DFT results

* amorphous 60HfO$_{2}$–40TiO$_{2}$ (mol%): r2SCAN+rVV10 (remark: a learned potential made the glass; this method failed its lab check; its conductivities tend to be low) thermal conductivity (Allen-Feldman, 600 K) 1.06 W/(m·K)
* a-Si$_{86}$N$_{14}$ (2.344 g/cm3): r2SCAN+rVV10 (remark: a learned potential made the glass; this method failed its lab check; its conductivities tend to be low) thermal conductivity (Allen-Feldman, 100 K) 0.440 W/(m·K), thermal conductivity (Allen-Feldman, 150 K) 0.591 W/(m·K), thermal conductivity (Allen-Feldman, 200 K) 0.679 W/(m·K), thermal conductivity (Allen-Feldman, 250 K) 0.732 W/(m·K), thermal conductivity (Allen-Feldman, 400 K) 0.801 W/(m·K), thermal conductivity (Allen-Feldman, 500 K) 0.820 W/(m·K)
* amorphous 45Al$_{2}$O$_{3}$–21.7B$_{2}$O$_{3}$–33.3SiO$_{2}$ (mol%): r2SCAN+rVV10 (remark: a learned potential made the glass; this method failed its lab check; its conductivities tend to be low) thermal conductivity (Allen-Feldman, 600 K) 1.19 W/(m·K)
* amorphous Si78Ge12Al10 oxide: r2SCAN+rVV10 (remark: a learned potential made the glass; this method failed its lab check; its conductivities tend to be low) thermal conductivity (Allen-Feldman, 100 K) 0.434 W/(m·K), thermal conductivity (Allen-Feldman, 150 K) 0.590 W/(m·K), thermal conductivity (Allen-Feldman, 200 K) 0.696 W/(m·K), thermal conductivity (Allen-Feldman, 250 K) 0.772 W/(m·K), thermal conductivity (Allen-Feldman, 400 K) 0.909 W/(m·K), thermal conductivity (Allen-Feldman, 500 K) 0.959 W/(m·K)
* a-Si$_{0.66}$Al$_{0.34}$O$_{1.012}$N$_{0.545}$: r2SCAN+rVV10 (remark: a learned potential made the glass; this method failed its lab check; its conductivities tend to be low) thermal conductivity (Allen-Feldman, 600 K) 1.44 W/(m·K)
* amorphous 69SiO$_{2}$–31ZnO (mol%): r2SCAN+rVV10 (remark: a learned potential made the glass; this method failed its lab check; its conductivities tend to be low) thermal conductivity (Allen-Feldman, 600 K) 0.855 W/(m·K)
* a-C$_{86}$Si$_{14}$ (2.737 g/cm3): r2SCAN+rVV10 (remark: a learned potential made the glass; this method failed its lab check; its conductivities tend to be low) thermal conductivity (Allen-Feldman, 600 K) 2.06 W/(m·K)
* amorphous La62Hf38 oxide: r2SCAN+rVV10 (remark: a learned potential made the glass; this method failed its lab check; its conductivities tend to be low) thermal conductivity (Allen-Feldman, 600 K) 0.830 W/(m·K)
* a-Ge$_{8}$S$_{65}$Te$_{27}$: r2SCAN+rVV10 (remark: a learned potential made the glass; this method failed its lab check; its conductivities tend to be low) thermal conductivity (Allen-Feldman, 600 K) 0.141 W/(m·K)
* amorphous La74Al15Zr6Hf5 oxide: r2SCAN+rVV10 (remark: a learned potential made the glass; this method failed its lab check; its conductivities tend to be low) thermal conductivity (Allen-Feldman, 600 K) 0.825 W/(m·K)
* amorphous Si68Ca32 oxynitride with 60% N: r2SCAN+rVV10 (remark: a learned potential made the glass; this method failed its lab check; its conductivities tend to be low) thermal conductivity (Allen-Feldman, 100 K) 0.446 W/(m·K), thermal conductivity (Allen-Feldman, 150 K) 0.655 W/(m·K), thermal conductivity (Allen-Feldman, 200 K) 0.805 W/(m·K), thermal conductivity (Allen-Feldman, 250 K) 0.913 W/(m·K), thermal conductivity (Allen-Feldman, 400 K) 1.10 W/(m·K), thermal conductivity (Allen-Feldman, 500 K) 1.16 W/(m·K)
* amorphous 54.2ZnO–20.5In$_{2}$O$_{3}$–25.3SnO$_{2}$ (mol%): r2SCAN+rVV10 (remark: a learned potential made the glass; this method failed its lab check; its conductivities tend to be low) thermal conductivity (Allen-Feldman, 600 K) 0.903 W/(m·K)
* amorphous 71HfO$_{2}$–23.2Y$_{2}$O$_{3}$–5.8Al$_{2}$O$_{3}$ (mol%): r2SCAN+rVV10 (remark: a learned potential made the glass; this method failed its lab check; its conductivities tend to be low) thermal conductivity (Allen-Feldman, 600 K) 0.981 W/(m·K)
* amorphous Hf58Sr29Al7Zr6 oxide: r2SCAN+rVV10 (remark: a learned potential made the glass; this method failed its lab check; its conductivities tend to be low) thermal conductivity (Allen-Feldman, 600 K) 0.805 W/(m·K)
* amorphous 50La$_{2}$O$_{3}$–50Nb$_{2}$O$_{5}$ (mol%): r2SCAN+rVV10 (remark: a learned potential made the glass; this method failed its lab check; its conductivities tend to be low) thermal conductivity (Allen-Feldman, 600 K) 0.801 W/(m·K)
* amorphous 52.5SiO$_{2}$–35.8HfO$_{2}$–11.7Y$_{2}$O$_{3}$ (mol%): r2SCAN+rVV10 (remark: a learned potential made the glass; this method failed its lab check; its conductivities tend to be low) thermal conductivity (Allen-Feldman, 600 K) 0.786 W/(m·K)
* amorphous 59.6SiO$_{2}$–34MgO–6.4Al$_{2}$O$_{3}$ (mol%): r2SCAN+rVV10 (remark: a learned potential made the glass; this method failed its lab check; its conductivities tend to be low) thermal conductivity (Allen-Feldman, 600 K) 1.24 W/(m·K)
* a-Ge$_{38}$Se$_{54}$S$_{8}$: r2SCAN+rVV10 (remark: a learned potential made the glass; this method failed its lab check; its conductivities tend to be low) thermal conductivity (Allen-Feldman, 100 K) 0.157 W/(m·K), thermal conductivity (Allen-Feldman, 150 K) 0.168 W/(m·K), thermal conductivity (Allen-Feldman, 200 K) 0.174 W/(m·K), thermal conductivity (Allen-Feldman, 250 K) 0.177 W/(m·K), thermal conductivity (Allen-Feldman, 400 K) 0.180 W/(m·K), thermal conductivity (Allen-Feldman, 500 K) 0.181 W/(m·K)
* amorphous 47.5ZrO$_{2}$–42TiO$_{2}$–10.5Nb$_{2}$O$_{5}$ (mol%): r2SCAN+rVV10 (remark: a learned potential made the glass; this method failed its lab check; its conductivities tend to be low) thermal conductivity (Allen-Feldman, 100 K) 0.478 W/(m·K), thermal conductivity (Allen-Feldman, 150 K) 0.690 W/(m·K), thermal conductivity (Allen-Feldman, 200 K) 0.845 W/(m·K), thermal conductivity (Allen-Feldman, 250 K) 0.956 W/(m·K), thermal conductivity (Allen-Feldman, 400 K) 1.13 W/(m·K), thermal conductivity (Allen-Feldman, 500 K) 1.19 W/(m·K)
* amorphous Ca40Si38Al22 oxynitride with 33% N: r2SCAN+rVV10 (remark: a learned potential made the glass; this method failed its lab check; its conductivities tend to be low) thermal conductivity (Allen-Feldman, 100 K) 0.465 W/(m·K), thermal conductivity (Allen-Feldman, 150 K) 0.656 W/(m·K), thermal conductivity (Allen-Feldman, 200 K) 0.784 W/(m·K), thermal conductivity (Allen-Feldman, 250 K) 0.871 W/(m·K), thermal conductivity (Allen-Feldman, 400 K) 1.01 W/(m·K), thermal conductivity (Allen-Feldman, 500 K) 1.06 W/(m·K)
* amorphous 90.1HfO$_{2}$–9.9Al$_{2}$O$_{3}$ (mol%): r2SCAN+rVV10 (remark: a learned potential made the glass; this method failed its lab check; its conductivities tend to be low) thermal conductivity (Allen-Feldman, 100 K) 0.400 W/(m·K), thermal conductivity (Allen-Feldman, 150 K) 0.565 W/(m·K), thermal conductivity (Allen-Feldman, 200 K) 0.696 W/(m·K), thermal conductivity (Allen-Feldman, 250 K) 0.793 W/(m·K), thermal conductivity (Allen-Feldman, 400 K) 0.956 W/(m·K), thermal conductivity (Allen-Feldman, 500 K) 1.01 W/(m·K)
* amorphous Hf67Mg33 oxynitride with 13% N: r2SCAN+rVV10 (remark: a learned potential made the glass; this method failed its lab check; its conductivities tend to be low) thermal conductivity (Allen-Feldman, 600 K) 0.969 W/(m·K)
* a-Si$_{79}$N$_{11}$B$_{10}$ (2.330 g/cm3): r2SCAN+rVV10 (remark: a learned potential made the glass; this method failed its lab check; its conductivities tend to be low) thermal conductivity (Allen-Feldman, 100 K) 0.442 W/(m·K), thermal conductivity (Allen-Feldman, 150 K) 0.589 W/(m·K), thermal conductivity (Allen-Feldman, 200 K) 0.674 W/(m·K), thermal conductivity (Allen-Feldman, 250 K) 0.724 W/(m·K), thermal conductivity (Allen-Feldman, 400 K) 0.791 W/(m·K), thermal conductivity (Allen-Feldman, 500 K) 0.808 W/(m·K)
* a-As$_{27}$Ge$_{5}$Se$_{68}$: r2SCAN+rVV10 (remark: a learned potential made the glass; this method failed its lab check; its conductivities tend to be low) thermal conductivity (Allen-Feldman, 600 K) 0.141 W/(m·K)
* amorphous 46In$_{2}$O$_{3}$–54SnO$_{2}$ (mol%): r2SCAN+rVV10 (remark: a learned potential made the glass; this method failed its lab check; its conductivities tend to be low) thermal conductivity (Allen-Feldman, 600 K) 0.903 W/(m·K)
* a-Hf$_{0.54}$Si$_{0.25}$Al$_{0.21}$O$_{1.153}$N$_{0.494}$: r2SCAN+rVV10 (remark: a learned potential made the glass; this method failed its lab check; its conductivities tend to be low) thermal conductivity (Allen-Feldman, 100 K) 0.337 W/(m·K), thermal conductivity (Allen-Feldman, 150 K) 0.481 W/(m·K), thermal conductivity (Allen-Feldman, 200 K) 0.597 W/(m·K), thermal conductivity (Allen-Feldman, 250 K) 0.686 W/(m·K), thermal conductivity (Allen-Feldman, 400 K) 0.840 W/(m·K), thermal conductivity (Allen-Feldman, 500 K) 0.891 W/(m·K)
* amorphous 94.7HfO$_{2}$–2.6La$_{2}$O$_{3}$–2.6Ta$_{2}$O$_{5}$ (mol%): r2SCAN+rVV10 (remark: a learned potential made the glass; this method failed its lab check; its conductivities tend to be low) thermal conductivity (Allen-Feldman, 100 K) 0.409 W/(m·K), thermal conductivity (Allen-Feldman, 150 K) 0.561 W/(m·K), thermal conductivity (Allen-Feldman, 200 K) 0.678 W/(m·K), thermal conductivity (Allen-Feldman, 250 K) 0.764 W/(m·K), thermal conductivity (Allen-Feldman, 400 K) 0.903 W/(m·K), thermal conductivity (Allen-Feldman, 500 K) 0.946 W/(m·K)
* amorphous 85.1SiO$_{2}$–8B$_{2}$O$_{3}$–6.9Al$_{2}$O$_{3}$ (mol%): r2SCAN+rVV10 (remark: a learned potential made the glass; this method failed its lab check; its conductivities tend to be low) thermal conductivity (Allen-Feldman, 100 K) 0.437 W/(m·K), thermal conductivity (Allen-Feldman, 150 K) 0.609 W/(m·K), thermal conductivity (Allen-Feldman, 200 K) 0.729 W/(m·K), thermal conductivity (Allen-Feldman, 250 K) 0.817 W/(m·K), thermal conductivity (Allen-Feldman, 400 K) 0.974 W/(m·K), thermal conductivity (Allen-Feldman, 500 K) 1.03 W/(m·K)
* amorphous 79.1ZnO–7In$_{2}$O$_{3}$–13.9WO$_{3}$ (mol%): r2SCAN+rVV10 (remark: a learned potential made the glass; this method failed its lab check; its conductivities tend to be low) thermal conductivity (Allen-Feldman, 600 K) 0.762 W/(m·K)
* amorphous Hf55Zr26Ti19 oxide: r2SCAN+rVV10 (remark: a learned potential made the glass; this method failed its lab check; its conductivities tend to be low) thermal conductivity (Allen-Feldman, 100 K) 0.419 W/(m·K), thermal conductivity (Allen-Feldman, 150 K) 0.596 W/(m·K), thermal conductivity (Allen-Feldman, 200 K) 0.732 W/(m·K), thermal conductivity (Allen-Feldman, 250 K) 0.831 W/(m·K), thermal conductivity (Allen-Feldman, 400 K) 0.992 W/(m·K), thermal conductivity (Allen-Feldman, 500 K) 1.04 W/(m·K)
* a-C$_{75}$B$_{25}$ (3.028 g/cm3): r2SCAN+rVV10 (remark: a learned potential made the glass; the glass is under strong stress; this method failed its lab check; its conductivities tend to be low) thermal conductivity (Allen-Feldman, 600 K) 3.24 W/(m·K)
* amorphous 82.6HfO$_{2}$–8.7Al$_{2}$O$_{3}$–8.7TiO$_{2}$ (mol%): r2SCAN+rVV10 (remark: a learned potential made the glass; this method failed its lab check; its conductivities tend to be low) thermal conductivity (Allen-Feldman, 600 K) 1.01 W/(m·K)